At the SevenNet-l3i5 (machine-learned potential) level, a neutral Cu vacancy (site 3 of 3) in Sr2Cu4AsSb3 in P-4m2 (30-atom cell, from the pure elements) shows a formation energy E<sub>f</sub> of 0.19 eV.